Calculated properties

At the r2SCAN on HSE06 geometries level, interstitial Sc in diamond cubic Si (space group Fd-3m) (charge +2, spin 1/2, about C3v symmetry, nucleus: Si with 4 Si at 2.34 to 2.48 Å and 1 Sc at 2.83 Å, 2.83 Å from the atom with the most spin, mean of 3 alike) shows a net spin on the atom (in its Voronoi cell) of 0.069 electrons.
According to HSE06, interstitial H next to interstitial H in monoclinic HfO2 (space group P21/c) (charge +1, spin 1/2, about C1 symmetry, nucleus: Hf with 7 O at 2.03 to 2.28 Å, 3.55 Å from the atom with the most spin) (remark: this charge is never the stable one) has a net spin on the atom (in its Voronoi cell) of 0.012 electrons and a net d spin on the atom (in its PAW sphere) of 0.012 electrons.
According to HSE06, a F–F defect pair (F_i–F_O) in alpha-quartz silicon dioxide (charge -1, spin 1/2, about C1 symmetry, nucleus: Si with 3 O at 1.63 to 1.65 Å, with the most spin) (remark: this charge is never the stable one) has a net spin on the atom (in its Voronoi cell) of 0.568 electrons, a net s spin on the atom (in its PAW sphere) of 0.134 electrons, a net p spin on the atom (in its PAW sphere) of 0.152 electrons and a net d spin on the atom (in its PAW sphere) of 0.017 electrons.
According to r2SCAN on HSE06 geometries, a H–F defect pair (H_i–F_O) in ordered Hf0.5Zr0.5O2 (space group Pc, no. 7) (polar orthorhombic phase, Hf and Zr in alternate (001) planes, charge -1, spin 1/2, on the O site with 1 Hf and 2 Zr at a mean 2.11 Å, about C1 symmetry, nucleus: Zr with 6 O at 2.12 to 2.48 Å, 1 F at 2.15 Å and 1 H at 2.16 Å, with the most spin) (remark: this charge is never the stable one) has a net spin on the atom (in its Voronoi cell) of 0.343 electrons.
According to r2SCAN on HSE06 geometries, a vacancy–P defect pair (Vac_Si–P_Ge) in zincblende Si0.5Ge0.5 (space group F-43m, no. 216) (an ordered alloy, charge 0, spin 1/2, about Cs symmetry, nucleus: Si with 4 Ge at 2.40 Å, 6.08 Å from the atom with the most spin) has a net spin on the atom (in its Voronoi cell) of 0.017 electrons.
At the PBEsol on HSE06 geometries level, a vacancy–F defect pair (Vac_C–F_C) in 4H-carborundum (4H polytype, charge +2, spin 1/2, on the quasi-cubic site of C and the quasi-cubic site of C, about C1 symmetry, nucleus: Si with 3 C at 1.87 to 1.90 Å and 1 Si at 2.65 Å, with the most spin) shows a net spin on the atom (in its Voronoi cell) of 0.225 electrons.
According to HSE06, a substitutional Au impurity at the Si site in beta-trisilicon tetranitride (charge -2, spin 1/2, about C1 symmetry, nucleus: Si with 4 N at 1.67 to 1.75 Å, 3.14 Å from the atom with the most spin) has a net spin on the atom (in its Voronoi cell) of 0.012 electrons, a net p spin on the atom (in its PAW sphere) of 0.002 electrons and a net d spin on the atom (in its PAW sphere) of 0.006 electrons.
According to PBEsol on HSE06 geometries, a substitutional Cu impurity at the Si site in sinoite (disilicon dinitride oxide) (charge -1, spin 1, about C1 symmetry, nucleus: Si with 1 O at 1.64 Å and 3 N at 1.69 to 1.74 Å, 3.08 Å from the atom with the most spin) has a net spin on the atom (in its Voronoi cell) of 0.010 electrons.
At the DD-PBE0 on HSE06 geometries level, interstitial P in zinc-blende GaP (space group F-43m) (charge 0, spin 1/2, about Cs symmetry, nucleus: P with 1 P at 2.10 Å and 1 Ga at 2.24 Å, part of the defect and with the most spin) shows a net spin on the atom (in its Voronoi cell) of 0.516 electrons.
At the r2SCAN on HSE06 geometries level, C on O's site next to a vacancy of O in monoclinic ZrO2 (space group P21/c) (charge +1, spin 1/2, on the O site with 4 Zr at a mean 2.21 Å and the O site with 3 Zr at a mean 2.09 Å, about C1 symmetry, nucleus: Zr with 6 O at 2.06 to 2.32 Å and 1 C at 2.39 Å, 2.39 Å from the atom with the most spin) (remark: this charge is never the stable one) shows a net spin on the atom (in its Voronoi cell) of 0.027 electrons.
According to DD-PBE0 on HSE06 geometries, interstitial P in zincblende indium(III) phosphide (charge 0, spin 1/2, about Cs symmetry, nucleus: P with 4 In at 2.55 to 2.58 Å, 3.4 Å from the atom with the most spin, mean of 2 alike) has a net spin on the atom (in its Voronoi cell) of 0.022 electrons.